Formula & Symmetry & Case & Theory & Mean distance from Al to 2 O neighbours (for the defect's Al) [Å] \\
\hline
α-quartz SiO2 & P3221 & Al on Si's site next to interstitial Cu, charge +1, C1 symmetry & RPBE at r²SCAN's lattice & 1.695 \\